At the LAK on r²SCAN geometries level, a Zn atom (bonded to 4 O at 1.93 to 2.08 Å) in low-density amorphous InGaZnO4 (4.75 g/cm³) (quenched structure 1, no defects) (remark: such values missed their lab check; a learned potential made the glass) shows a zinc-67 quadrupolar coupling C_Q of 23.1 MHz.
According to ωB97M-V/SMD//B3LYP-D4 with 12 explicit outer waters and a learned potential's vibrations, the aqueous conversion of [Co(C3H2O4)(H2O)4] (octahedral, quartet, ligand bound by 2 carboxyl O) to [Co(C3H2O4)(H2O)5] (octahedral, quartet, ligand bound by 1 carboxyl O) (balanced by liquid water; ligand, in any protonation state: malonate) (remark: not checked against measurements; unsure by about 10 kJ/mol) has a standard Gibbs energy change at 25 °C of 6.0 kJ mol⁻¹.
At the rev-vdW-DF2 with spin-orbit coupling level, a vertical heterostructure of one MoSe2 monolayer on one polar α-In2Se3-type Ga2Se3 monolayer ((2×2)/(√3×√3)R30° supercell, polar layer strained to match, polarization pointing away from MoSe2 on its octahedral side) (remark: not checked against measurements) shows an E_V − E_vac for MoSe2 (E_vac taken beneath the polar layer) of -4.415 eV, a conduction-band offset (CBO) of MoSe2 with respect to the polar layer of 1.053 eV and a MoSe2 CBM referenced to the vacuum level on the polar-layer side of -2.990 eV.
According to r²SCAN on HSE06 geometries, Hf-site Cu (Cu_{Hf}) in m-HfO2 (charge -1, spin 1, about C1 symmetry, nucleus: O with 1 Cu at 1.92 Å and 2 Hf at 2.03 to 2.10 Å, 1.92 Å from the atom with the most spin, mean of 2 alike) (remark: the ground state is unsure; in a test radical the isotropic part was over 25% off the all-electron value) has an isotropic hyperfine parameter a for ¹⁷O of -35.8 MHz and an electron–nuclear dipolar coupling constant T for ¹⁷O (A∥ = A_iso + 2T) of -14.6 MHz.
At the r²SCAN+rVV10 level, the CoSi2(001)/Pca2_1-HfO2(001)/CoSi2(001) junction in short circuit with Co termination of both electrodes (8 cation layers thick, fluorite-type CoSi2 strained to match the film, abrupt interfaces, single domain, polarization relative to cubic fluorite) (remark: this method missed its lab check; the electrode is strained by up to 5.6%; includes any change in the interface's bonding) shows an electron barrier with polarization pointing away from the electrode minus that with it pointing toward the electrode of -1.25 eV, a switching-induced shift of the electron injection barrier, extrapolated to a thick film (P away from minus toward the electrode) of -0.97 eV and an effective interfacial screening length of -0.078 Å.
According to CCSD(T)//ωB97X-D3(BJ), gaseous TaHF2 (name: difluorohydridotantalum) (remark: not checked against measurements; a ground state's spin is unsure) has an ionization energy without geometry relaxation of 8.41 eV, an IE_ad of 8.16 eV, an E(neutral) − E(anion) with both at the neutral equilibrium geometry of 0.92 eV and an EA_ad of 0.96 eV.
According to r²SCAN on HSE06 geometries, interstitial O in α-Al2O3 [R-3c] (charge +2, spin 1, about C1 symmetry, nucleus: O with 1 O at 1.33 Å and 3 Al at 1.88 to 2.18 Å, 1.33 Å from the atom with the most spin) (remark: a lower, rearranged state exists; the ground state is unsure) has a C_Q(¹⁷O) of -15.0 MHz and a net unpaired spin inside the atomic Voronoi polyhedron of 0.254 electrons.
At the r²SCAN level, a Re interstitial (Re_{i}) in orthorhombic Al6Re [Cmcm, #63] (remark: a host atom left its site as it relaxed; may depend on the cell's size; another form has nearly the same energy) shows a relaxation volume V_rel calculated with a supercell of 224 lattice sites of 9.2 Å^3 and a nearest defect atom–Al distance of 2.48 Å.
At the GGA-PBEsol level, O-site N (N_{O}) in α-Ga2O3 (q = -1) shows a smallest eigenvalue of the on-site force-constant matrix of N of 12.8 eV/Å², an intermediate principal on-site spring constant k_mid of nitrogen of 23.1 eV/Å² and an on-site spring constant k_max of nitrogen in the direction of greatest stiffness of 28.8 eV/Å².
According to r²SCAN-D4/SMD//B3LYP-D4, the aqueous cleavage of the Ge-O bond of Ge(GeH3)3-OH (a cluster model of germanium) by H2O2 (keeping its O-O bond) (3 additional explicit water molecules, 1 M etchant, direct pathway without an adduct, not the lowest path found) (remark: this method missed its lab check) has a largest free energy barrier at 25 °C measured from the reactants or any preceding minimum of 93.7 kJ mol⁻¹.
According to harmonic transition-state theory on optB88-vdW//rev-vdW-DF2, the reaction MoOF* → MoO* + F* on Mo(321) (remark: the same calculation in rev-vdW-DF2 missed its lab check on barriers) has a lg(k_fwd/s⁻¹) at 200 °C of 8.3, a lg(k_fwd/s⁻¹) at 300 °C of 9.1, a lg(k_fwd/s⁻¹) at 400 °C of 9.7 and a log10 of the reverse rate constant in s⁻¹ at 300 °C, per site at unit coverages of 4.7.
At the r²SCAN+rVV10 level, HfO2, polar orthorhombic Pca21 structure, O sublattice 1.56% vacant with no charge compensation (-2% biaxially strained single-domain (001) film, Hf32O63 cell, axes 1 and 3 along the long axis and the fluorite-referenced polarization, respectively) (remark: not checked against measurements) shows a stiffness coefficient C44 of 103 GPa, a stiffness coefficient C55 of 111 GPa and a stiffness coefficient C66 of 160 GPa.
According to TASK on r²SCAN geometries, the APB on (110) in cubic ZnTe [F-43m, #216] (periodic faults 32 Å apart, after lateral sliding from ideal registry, at +3% strain along the plane normal, accounting for work done against the constant tensile load) (remark: not checked against measurements) has a calculated band gap reduction of 1.447 eV, a VBM shift relative to the perfect crystal of 0.546 eV and a conduction band offset relative to the perfect crystal (positive upward) of -0.900 eV.
According to vdW-DF2, Al(OEt)3 adsorbed on bare Cu(111) (associative (non-dissociative) adsorption at 0.67 nm⁻²) has a shortest Al(adsorbate)-Cu(surface) bond length of 2.57 Å.
At the optB88-vdW//rev-vdW-DF2 level, WCl5(a) + AlH3Cl(a) → WHCl5(a) + AlH2Cl(a) on a W(110) surface (remark: this method puts whole depositions too far uphill; a pose with a barely broken bond is lower) shows a ΔE_r (each adsorbed species calculated separately) of 1.06 eV.
According to HISS, a regular O atom near the interface of amorphous Al2O3 on amorphous In3GaZn2O8 (6.8 Å into the amorphous In3GaZn2O8 from interface 1, total charge +1, reaction: O-H → H on another O, sought towards the channel's middle) (remark: one path at one site in one model; the products have a lower arrangement; not checked against measurements) has an energy of the transition state relative to the final state of 0.15 eV.